| formula | space group | functional | bulk modulus B_0 [GPa] |
|---|---|---|---|
| InNb2AsS4 | P-3m1 | PET-OMat-S (machine-learned potential) | 70 |
| Ta3SiC4 | P-43m | PET-OMAD-S (machine-learned potential) | 220 |